DFT results

Compound; Symmetry; System; Method; Remark; ⁶⁹Ga isotropic hyperfine coupling [MHz]; Ga-69 dipolar hyperfine constant A_dip (A∥ = A_iso + 2A_dip) [MHz]
wurtzite gallium nitride; -; Co_Ga, charge -1, spin 3/2, about C3v symmetry, nucleus: Ga with 4 N at 1.92 to 1.96 Å, 3.16 Å from the atom with the most spin, mean of 3 alike; DD-PBE0 on HSE06 geometries; the isotropic part lacks core polarization; 2.22; 0.48
beta-Ga2O3; C2/m; Cr on Ga's site, charge 0, spin 3/2, on the Ga site with 6 O at a mean 2.00 Å, about Cs symmetry, nucleus: Ga with 4 O at 1.83 to 1.87 Å, 3.34 Å from the atom with the most spin, mean of 2 alike; r2SCAN on HSE06 geometries; "the isotropic part lacks core polarization; in a test radical the isotropic part was over 25% off the all-electron value"; 10.3; 0.80
zinc-blende gallium arsenide; F-43m, #216; N_As–Vac_As center, charge 0, spin 1/2, about C1 symmetry, nucleus: Ga with 4 As at 2.45 to 2.46 Å, 4.08 Å from the atom with the most spin; r2SCAN on HSE06 geometries; "this charge is never the stable one; the isotropic part lacks core polarization; in a test radical the isotropic part was over 25% off the all-electron value"; 78.6; 5.24
InGaZnO4; P2/m; Tc on Ga's site, Ga and Zn ordered in rows, charge +3, spin 1/2, about Cs symmetry, nucleus: Ga with 4 O at 1.84 to 1.91 Å, 3.3 Å from the atom with the most spin; DD-PBE0 on HSE06 geometries; the isotropic part lacks core polarization; 29.6; 2.47
zinc-blende gallium phosphide; F-43m, #216; Vac_Ga, charge -2, spin 1/2, about C3v symmetry, nucleus: Ga with 4 P at 2.36 to 2.37 Å, 5.93 Å from the atom with the most spin, mean of 3 alike; DD-PBE0 on HSE06 geometries; the isotropic part lacks core polarization; 7.18; 2.34